When the band of the skeletal bend at Hf bonded to three Cl and two O (mixed with the antisymmetric Hf-O stretch of O bonded to three Hf; skeletal bend at Hf bonded to Cl and six O; the higher in wavenumber of 2 such; one mode per cell) at the reacting site after the step HfCl4 → HfCl3* + Cl* on bare monoclinic HfO2(-111) (1.3 nm² cell) is calculated with rev-vdW-DF2 (remark: such values missed their lab check in r2SCAN+rVV10; the product may have lower forms; less sure, as it couples to atoms that were held), the ω_harm is 528 1/cm.